| Formula | Case | Functional | Remark | Result |
|---|---|---|---|---|
| SiH(a) → H(a) + Si(a) dissociation step on the Ir(111) facet | - | RPBE//rev-vdW-DF2 | the saddle is mainly another motion than the bond's breaking | activation barrier from the adsorbed reactant 0.75 eV |
| bare W(110) | Cl atom (in Cl3MoO; bonded to Mo, and to 2 W of the surface) of the adsorbed product of the step MoOCl4 → MoOCl3* + Cl*, coverage 0.88 per nm² | r2SCAN ΔSCF on r2SCAN+rVV10 geometries | its lab check passed, but had no case like this; not fully relaxed in its magnetic state; the product may have lower forms | core-level Cl 2p3/2 binding energy (from the Fermi level, calibrated to one measured line) 199.18 eV |
| encounter complex of SiH(CH3)3 and SiH2 preceding the gas-phase insertion that yields CH3SiH2SiH(CH3)CH3 | singlet | PBE0-D3(BJ)//ωB97X-D3(BJ) | not checked against measurements | enthalpy at 298 K relative to the separated reactants -85.7 kJ/mol |
| a-SiC:H (42 at.% H, Si40C44H60) | one Ar atom, at one cell's bottleneck, centred 1.51 Å from the nearest atom of the undisturbed glass, closest contact Ar to H 2.16 Å | r2SCAN+rVV10 | the glass is a bond-switching model | length of the hop over the barrier 4.0 Å; largest net move of an atom of the glass in the hop over the barrier 2.2 Å; barrier of that single hop from its shallower side (at coarser settings) 0.28 eV; barrier of that single hop from its deeper side (at coarser settings) 1.34 eV |